At the DFT (LDA) level, Sc2NbVAl4Sb4 (C222) (remark: doubtful: it includes the strain energy of another functional's geometry) shows a mixing energy relative to ScVAl2Sb2 and ScNbAl2Sb2 in the F222 structure of -0.693 meV/atom.